Ca$_{8}$La$_{8}$Co$_{7}$InNb$_{8}$O$_{48}$ in P1 by r²SCAN+U → volume 13 Å³ per atom
PaZr2 in Cmcm by r²SCAN+rVV10 → shear modulus 40 GPa, Young's modulus 106 GPa
magnesium hexafluorogermanate (MgGeF$_{6}$) in R$\bar{3}$ by r2SCAN → bulk modulus 31 GPa
ZrSnF$_{6}$(001) slab in P2/c by HSE06, as a correction to r²SCAN+rVV10 → ionisation energy by HSE06 8.47 eV, electron affinity by HSE06 3.41 eV
Ba$_{5}$La$_{3}$Te$_{8}$ in R$\bar{3}$m by r2SCAN → volume 40 Å³ per atom
Ba$_{16}$Ag$_{8}$Sc$_{7}$AlO$_{32}$ in I4/mmm by r2SCAN → density 5.78 g/cm³, energy above competing phases 10 meV/atom, cohesive energy 5.46 eV/atom
Cu$_{6}$Zn$_{3}$Sn$_{3}$Se$_{4}$S$_{8}$ in Cm by HSE06 → calculated band gap 0.9 eV
Y$_{3}$Ni$_{3}$Zn in Cmcm by r2SCAN → shear modulus 27.1 GPa, Young's modulus 74 GPa
Sr3TeO6 in P21/c by derived from HSE06, and from the study of self-trapping (r²SCAN+rVV10, with the carrier's self-interaction removed), with any spin-orbit correction → calculated band gap, with any spin-orbit shift, less the depth of the self-trapped electron's level 2.92 eV
AlGePo(0001) slab in R$\bar{3}$m by r2SCAN → surface energy 0.0 J/m²
ScRh3Sn2 in P-3m1 by r2SCAN → elongation of the equilibrium shape 1, flatness of the equilibrium shape 1.142, share of the equilibrium shape on its main form of face 49 %, mean surface energy of the equilibrium shape 1.02 J/m², formation energy of a 5 nm particle -0.590 eV per atom, sphericity of the equilibrium shape 0.91
CuZn$_{2}$GaTe$_{4}$ in I$\bar{4}$2m by r²SCAN+rVV10 → shear modulus 27 GPa, Young's modulus 69 GPa
CeTi$_{4}$N$_{6}$ in Cmcm by r2SCAN → volume 11 Å³ per atom
rhombohedral chromic chloride in R$\bar{3}$ by r²SCAN+U+rVV10 → exfoliation energy 13.0 meV/Å²
HfIr$_{2}$ in I4$_{1}$/amd by r2SCAN → bulk modulus 263 GPa
InRuO$_{4}$ in P2$_{1}$/c by r²SCAN+rVV10 → elongation of the equilibrium shape 1.328, flatness of the equilibrium shape 1.03, mean surface energy of the equilibrium shape 1.38 J/m², formation energy of a 5 nm particle -1.280 eV per atom